Calculated properties

r2SCAN+rVV10 run on hexagonal Mo2GaC (0001) on scheelite-type SrZnF4 (101) (remark: this method failed a lab check: work of separation) finished: work of separation = 1.82 J/m²
r2SCAN+rVV10 run on Fm-3m Pt(111) on Pbcn AlTaO4(010) (remark: this method failed a lab check: work of separation) finished: work of separation = 1.11 J/m²
r2SCAN+rVV10 run on cubic BAs (110) on anti-Ruddlesden-Popper Na4OI2 (001) finished: work of separation = 0.194 J/m², shortest distance across = 3.78 Å, interface dipole = 0.248 eV
r2SCAN+rVV10 run on Fm-3m Pt(110) on Fm-3m Li2S(111) (remark: this method failed a lab check: work of separation) finished: work of separation = 1.33 J/m²